Computed values

Task: estimate the HSE06 ΔSCF on r2SCAN+rVV10 geometries result for a Cl atom (in Cl4Si2; bonded to Si; one of 4 alike) of reacted Si2Cl6 (split into Cl4Si2 (on O) and 2 × Cl (on Hf)) on HfO2(-111) (monoclinic, hydroxylated, 2.3 terminal OH + 2.3 bridging OH + 2.3 H2O per nm²) (coverage 0.76 per nm²) (remark: not checked against measurements; other products may be lower).
Answer: E_B(Cl 2p3/2) − E_B(Cl 2p3/2, Cl bonded to Si in Si2Cl6 gas) -1.95 eV

Task: estimate the PBEsol ΔSCF on r2SCAN+rVV10 geometries result for a Cl atom (in Cl2Si; bonded to Si, and to Rh of the surface) of reacted SiHCl3 (split into Cl2Si (on Rh), H (on Rh) and Cl (on Rh)) on Rh(111) (clean surface) (coverage 1.01 per nm²) (remark: not checked against measurements; other products may be lower).
Answer: ΔBE(Cl 2p3/2) vs. Cl bonded to Si in SiHCl3(g) (adsorbate-free surface work function Φ added) -2.50 eV